* ZrTiVN₃ in P3m1, trigonal, Hf at the Zr position (Hf(Zr)), on 1 of 4 sublattice sites: LDA (remark: doubtful: it includes the strain energy of another functional's geometry) ΔE_sub -0.1 eV
* M-type LuTaO4 in C2/c, Te substituting for Ta, 1 in 4: HSE06 (remark: doubtful) ΔE_sub 8.4 eV